[r2SCAN+rVV10] Ruddlesden-Popper Sr4Ti3O10 with 1 Al for Ti and 1 Nb for Ti in 2 formula units, lowest arrangement found, stress-free, space group Cmmm (remark: not checked against measurements): ⟨Nb–X⟩ bond length = 1.975 Å, minimum bond length around Nb = 1.968 Å, effective coordination number of Nb = 6, max. Nb displacement from ideal site = 0.00 Å, max. O displacement from ideal site = 0.07 Å